Calculations on a single Al adatom on Cu(100) with both in-plane lattice constants reduced by 1.5% with transition-state theory on RPBE with r2SCAN+rVV10's prefactor (remark: not checked against measurements; the prefactor is assumed, and may be tenfold off) yield a site-exchange rate per path with a top-layer atom, 25 °C of 110 s⁻¹, a site-exchange rate per path with a top-layer atom, 100 °C of 16000 s⁻¹, a site-exchange rate per path with a top-layer atom, 250 °C of 4.7e+06 s⁻¹ and a site-exchange rate per path with a top-layer atom, 400 °C of 1.1e+08 s⁻¹.

Calculations on a single Nb adatom on Pt(100) with transition-state theory on RPBE with r2SCAN+rVV10's prefactor (remark: the same calculation in r2SCAN+rVV10 missed its lab check on barriers; the adatom is metastable, as it's lower once it enters or rearranges the surface; the prefactor is assumed, and may be tenfold off) yield a site-exchange rate per path with a top-layer atom, 25 °C of 7.1e+09 s⁻¹, a site-exchange rate per path with a top-layer atom, 100 °C of 2.4e+10 s⁻¹ and a site-exchange rate per path with a top-layer atom, 250 °C of 1e+11 s⁻¹.